With hybrid DFT (HSE06), we obtain for Te2 Ti6 Zn1 in P-62m a volume of 17.7 Å³ per atom.
With DFT-PBEsol, we obtain for Ta2WMo in P4/mmm a volume of 16.4 Å³ per atom.
With DSH, we obtain for Hf2 S2 Se4 Zr1 in Cm a calculated band gap of 1.41 eV.
Calculations on Au2 Cu1 Ni1 Sn2 in Immm with DFT (r2SCAN) yield a calculated band gap of 0.00 eV.
Calculations on O8 P2 Sr1 Ta1 in C2/m with DFT (r2SCAN) yield a density of 4.668 g/cm³, a mean distance to the nearest neighbour of 1.655 Å, a lattice constant a of 8.239 Å, a lattice constant b of 5.291 Å, a lattice constant c of 7.499 Å and a β of the conventional cell of 93.63 °.
Calculations on C5 Si4 Ti1 in P3m1 with optB88-vdW yield a hole mass (harmonic mean over directions) of 0.754 m_e.
With DFT (r2SCAN), we obtain for As1 Au1 Cs2 in Cmcm a lowest optical phonon at the zone centre (negative if imaginary) of 31.32 cm⁻¹.
With DFT-PBEsol, we obtain for Cd1 Hg1 Mg1 S3 in P-4m2 a hole mass (harmonic mean over directions) of 0.372 m_e, a shear modulus (Hill average) of 17.01 GPa, a Young's modulus (Hill average) of 46.58 GPa, an elastic constant C11 of 89.78 GPa and an elastic constant C12 of 38.27 GPa.
With HISS, we obtain for ordered Pd2In0.5Ga0.5Al2 in C2/m (uniaxial [001] strain of -2%) a density of states within about 0.2 eV of the Fermi level of 0.202 states/eV per atom, an energy relative to the unstrained cell of 3.373 meV/atom and a uniaxial stress, positive in tension of -3.308 GPa.
With SOGGA, we obtain for Au2AgZn in P4/mmm (remark: doubtful) a mean Fermi velocity of 10.93 10⁵ m/s.
Calculations on ordered Zr0.5Hf0.5S1.5Te0.5 in P3m1 (biaxial ε_∥ = +0.5%, (0001) plane) with rSCAN yield a density of states within about 0.2 eV of the Fermi level of 0.215 states/eV per atom.
With hybrid DFT (HSE06), we obtain for Ag2 Al1 Na2 in Immm an energy of formation of 0.03 eV per atom.